## Ga3Zn4Ca2Si in P-4m2, neutral v_Zn (site 3 of 3), cell size N_atoms = 30
BEEF-vdW results
average DOS within approximately ±0.4 eV of the Fermi level: 0.309 states/eV per atom

## CaIr2Sn2 in Cmme, Zr substituting for Ca, 1 in 6
optB88-vdW results
average DOS within approximately ±0.4 eV of the Fermi level: 0.443 states/eV per atom

## NbHf3N4 in R-3m, Ta_Nb, sublattice concentration 1/4
r²SCAN results
average DOS within approximately ±0.4 eV of the Fermi level: 0.313 states/eV per atom

## MnCaSb2 in P4/nmm
GGA-PBEsol results
remark: not the ground state; doubtful: it relaxed to a cell whose proportions differ from the given one's by over 8%
average DOS within approximately ±0.4 eV of the Fermi level: 0.695 states/eV per atom
electron spin polarization in an energy window around EF: -8.99 %
maximum local spin moment: 3.212 μ_B

## Nb4Sr3O12 in Im-3, neutral Sr_Nb, cell size N_atoms = 38
r2SCAN+SOC results
average DOS within approximately ±0.4 eV of the Fermi level: 0.083 states/eV per atom

## Al4AgAu3La2 in P-4m2, neutral Au_Al (site 2 of 3), cell size N_atoms = 30
SOGGA results
average DOS within approximately ±0.4 eV of the Fermi level: 0.587 states/eV per atom

## VTaHfSi6 in P2
HISS results
average DOS within approximately ±0.4 eV of the Fermi level: 0.202 states/eV per atom

## InCuPtMg in F-43m
GGA-PBEsol results
average DOS within approximately ±0.4 eV of the Fermi level: 0.312 states/eV per atom

## W3Ge in Pm-3n, neutral W_Ge, cell size N_atoms = 32
GGA-PBEsol results
average DOS within approximately ±0.4 eV of the Fermi level: 0.525 states/eV per atom

## Pd3Ag2S in P4132
SCAN results
average DOS within approximately ±0.4 eV of the Fermi level: 0.326 states/eV per atom

## Ni3C in P6322, neutral C_Ni, cell size N_atoms = 24
HSE results
average DOS within approximately ±0.4 eV of the Fermi level: 0.359 states/eV per atom

## Zn3Cu2Ta in P4/mmm
GAM results
average DOS within approximately ±0.4 eV of the Fermi level: 0.357 states/eV per atom

## AlPd3Ni4 in Fmmm
HSEsol results
remark: doubtful
average DOS within approximately ±0.4 eV of the Fermi level: 0.359 states/eV per atom

## Co7Fe6Mn in P2/m, Ag_Fe (site 1 of 3), 8.33% Ag-doped
HSE results
average DOS within approximately ±0.4 eV of the Fermi level: 0.298 states/eV per atom
electron spin polarization in an energy window around EF: -29.80 %
total spin moment per cell: 66.1 μ_B
maximum local spin moment: 3.706 μ_B

## Zr5C3N2 in R-3m
r²SCAN results
average DOS within approximately ±0.4 eV of the Fermi level: 0.219 states/eV per atom

## B2 AlIr in Pm-3m, Pd_Ir, sublattice concentration 1/16
r2SCAN+SOC results
average DOS within approximately ±0.4 eV of the Fermi level: 0.314 states/eV per atom

## Pd2CoFeP2 in P-4m2, Li_Pd, sublattice concentration 1/8
GGA-PBEsol results
average DOS within approximately ±0.4 eV of the Fermi level: 0.585 states/eV per atom

## Al3CuPt2 in P-4m2, neutral v_Al (next to 4 Pt), cell size N_atoms = 24
r²SCAN results
average DOS within approximately ±0.4 eV of the Fermi level: 0.376 states/eV per atom

## MoNb4HfN6 in R3
HSE results
average DOS within approximately ±0.4 eV of the Fermi level: 0.127 states/eV per atom

## Ti3Fe in Cmcm
HSE results
average DOS within approximately ±0.4 eV of the Fermi level: 0.882 states/eV per atom

## Cu4AgCa in F-43m, neutral v_Cu, cell size N_atoms = 24
GGA-PBEsol results
average DOS within approximately ±0.4 eV of the Fermi level: 0.382 states/eV per atom

## Co5IrRu4 in P3m1, Cu_Co (site 1 of 5), 20% Cu-doped
HSE results
remark: doubtful: the cell isn't fully relaxed
average DOS within approximately ±0.4 eV of the Fermi level: 0.462 states/eV per atom
electron spin polarization in an energy window around EF: 0.68 %
total spin moment per cell: 7.997 μ_B
maximum local spin moment: 2.258 μ_B

## ZnNi6Ta in P4/mmm, neutral v_Ni (next to 8 Ni, 2 Ta and 2 Zn), cell size N_atoms = 32
GGA-PBEsol results
average DOS within approximately ±0.4 eV of the Fermi level: 0.850 states/eV per atom

## 1T-PtSe2 in P-3m1, Ge substituting for Pt, 1 in 9
optB86b-vdW results
average DOS within approximately ±0.4 eV of the Fermi level: 0.196 states/eV per atom